Simulation summary

Compound & Space group & System & Theory & Remark & ΔE$_f$ [eV] \\
\hline
TiCu$_4$P$_2$As$_2$ & #123 & $\mathrm{As_{Ti}}^{×}$ defect, 36-atom cell, from the pure elements & PBEsol & - & 3.69 \\
W$_2$MoN$_3$ & #155 & $\mathrm{v_{W}}^{×}$ defect, 24-atom cell, from the pure elements & SevenNet-l3i5 (machine-learned potential) & - & -0.57 \\
Ta5Si3 & Fmmm & neutral Ta vacancy (4-fold site), 32-atom cell, Si-rich & LDA & - & 1.65 \\
CoC$_2$N$_2$S$_2$ & #12 & $\mathrm{v_{N}}^{×}$ defect, 28-atom cell, from the pure elements & PET-OMat-S (machine-learned potential) & doubtful: it includes the strain energy of another functional's geometry & 1.77 \\
zinc-blende InAs & F-43m & neutral In vacancy, 32-atom cell, As-rich & LDA & - & 2.93 \\
sodium tetrasulfide (NaS$_2$) & #122 & $\mathrm{v_{Na}}^{×}$ defect (6-fold site), 24-atom cell, Na-rich & SevenNet-0 (machine-learned potential) & - & 1.92 \\
Sn$_4$Cu$_3$Au$_4$Pd & #12 & $\mathrm{Sn_{Cu}}^{×}$ defect (site 1 of 3), 36-atom cell, from the pure elements & r²SCAN & doubtful & 0.82 \\
tetragonal perovskite barium titanate & - & $\mathrm{v_{Ti}}^{×}$ defect, 40-atom cell, from the pure elements & PBEsol & - & 14.49 \\